Calculated properties

L12 TiPt3 (Pm-3m) was studied in DFT (r2SCAN), where its ΔHf equals -0.92 eV atom⁻¹.
Within DFT-PBEsol, CaPtSi (P-6m2, no. 187) is found to have a ΔHf of -0.92 eV atom⁻¹.
Pb3Bi2O3 (P2_1/m, no. 11) was studied in rev-vdW-DF2, where its ΔHf equals -0.81 eV atom⁻¹.
Pd5Bi (P-62m, no. 189) was studied in DFT (r2SCAN), where its ΔHf equals -0.19 eV atom⁻¹.